Computed values

* AlN (aluminum nitride), nitrogen self-interstitial adjacent to a nitrogen self-interstitial, charge -1, spin 1/2, about C1 symmetry, nucleus: N with 4 Al at 1.82 to 1.95 Å, 2.39 Å from the atom with the most spin: HSE principal component of A(¹⁴N) with the smallest absolute value 4.50 MHz, principal component of A(¹⁴N) with the second-largest magnitude 4.63 MHz, A(¹⁴N) principal value (largest in magnitude) 13.5 MHz, core-polarization correction to the ¹⁴N Fermi-contact hyperfine coupling -2.65 MHz
* GaN (gallium nitride), substitutional calcium on the gallium site adjacent to substitutional fluorine on the nitrogen site, charge 0, spin 1/2, about C1 symmetry, nucleus: N with 4 Ga at 1.95 to 1.96 Å, 1.96 Å from the atom with the most spin: HSE (remark: this charge is never the stable one) principal component of A(¹⁴N) with the smallest absolute value 16.7 MHz, principal component of A(¹⁴N) with the second-largest magnitude 16.7 MHz, A(¹⁴N) principal value (largest in magnitude) 23.2 MHz, core-polarization correction to the ¹⁴N Fermi-contact hyperfine coupling -1.74 MHz
* h-boron nitride, substitutional beryllium on the boron site adjacent to substitutional beryllium on the boron site, at the measured lattice, charge +1, spin 3/2, about C1 symmetry, nucleus: N with 1 B at 1.43 Å and 2 Be at 1.58 to 1.62 Å, with the most spin: HSE principal component of A(¹⁴N) with the smallest absolute value -2.85 MHz, principal component of A(¹⁴N) with the second-largest magnitude -4.35 MHz, A(¹⁴N) principal value (largest in magnitude) 31.1 MHz, core-polarization correction to the ¹⁴N Fermi-contact hyperfine coupling -12.3 MHz